DFT results

| Crystal | Symmetry | System | Method | Remark | Electron affinity χ [eV] | measured |
|---|---|---|---|---|---|---|
| corundum-type indium oxide(0001) surface | No. 167 | 4.9 Å film | HSE06@PBE | - | 4.1 | In2O3 (Ia-3): electron affinity 4.45 eV |
| wurtzite AlN | P63mc | (11-20) surface, 4.7 Å film | r2SCAN+D4 | - | 2.9 | AlN (P63mc): electron affinity 1.9 eV |
| ordered Zr0.5Ti0.5O2(001) surface | No. 13 | 5.2 Å film | LDA | - | 3.7 | - |
| zinc sulfide | - | (110)-oriented slab, about 10 Å thick | HSEsol | - | 3.2 | - |
| gallium phosphide(110) surface | - | 9.6 Å film | LDA | - | 4.6 | electron affinity 3.45 eV (single crystal, (110) face, cleaved surface, approximate preliminary value, photoemission) |
| Ga2AlN3(010) surface | No. 71 | 6.2 Å film | PBE0@PBE | - | 3.3 | - |
| Ga3PAs2(010) surface | No. 44 | 11.8 Å film | PBE | - | 3.8 | - |
| In3P2As | I-4m2 | (100) surface, 4.3 Å film | PBEsol+D3 | - | 3.5 | - |
| ordered W0.5Mo0.5Se2 | No. 59 | nanosheet, 1 layer | optB88-vdW | - | 3.9 | - |
| ordered Si0.25Ge0.75(11-20) surface | No. 160 | 6.0 Å film, hydrogen-capped | PBE | - | 3.4 | - |
| AlBN2(11-20) surface | No. 156 | 12.8 Å film | HSE06@PBE | - | 2.3 | - |
| MoSeTe | No. 186 | nanosheet, 2 layers | LDA | doubtful | 3.7 | - |
| HfO2 | P42/nmc | (100) surface, 3.5 Å film | LDA | - | 2.5 | HfO2 (phase not stated): electron affinity 2.5 eV |
| w-boron nitride(10-10) surface | - | 6.6 Å film | PBEsol | - | 1.3 | BN (cubic, F-43m): electron affinity -0.3 eV |
| Ga3AlAs3Sb(11-20) surface | No. 156 | 4.1 Å film | PBE | - | 3.7 | - |
| zinc-blende SnC | F-43m | (110) surface, 8.9 Å film, hydrogen-capped | HSE06@PBE | - | 2.4 | - |
| ordered Ge0.5Si0.5O2(010) surface | No. 14 | 4.3 Å film | HSE06@PBE | - | 5.1 | - |
| TiO2-II | Pbcn | (001) surface, 9.8 Å film | PBEsol | - | 4.5 | TiO2 (phase not stated): electron affinity 4.1 eV (from conduction band minimum versus vacuum) |
| ordered Hf0.5Zr0.5Se2 | No. 12 | nanosheet, 2 layers | LDA | - | 5.5 | - |
| AlSb | F-43m | (110) surface, 10.8 Å film | r²SCAN | - | 4.4 | electron affinity 3.65 eV (single crystal, (110) face, photoelectric threshold minus gap) |
| ZrGeTe4(110) surface | No. 36 | 3.8 Å film | r²SCAN | - | 3.9 | - |
| SnGeSTe(11-20) surface | No. 160 | 6.2 Å film | PBEsol | - | 4.2 | - |
| CaPbTe2(11-20) surface | No. 166 | 9.0 Å film | PBE | - | 3.2 | - |
| Ge2Sb2Se5 | - | nanosheet | rev-vdW-DF2 | - | 4.7 | - |